Computed values

crystal	symmetry	method	result
triclinic C11H15NO	P-1, no. 2	r²SCAN+rVV10	electrons per atom (filled shells, N 2p) 3.7; band centre from the valence band top (filled shells, N 2p) -4.75 eV
rhombohedral ordered ZrAs0.5P0.5	R3m, no. 160	r²SCAN	interband ε2 (0.5 eV) 26; interband ε2 (0.75 eV) 53; interband ε2 (1 eV) 39; interband ε2 (1.25 eV) 29; interband ε2 (1.5 eV) 22; interband ε2 (2 eV) 22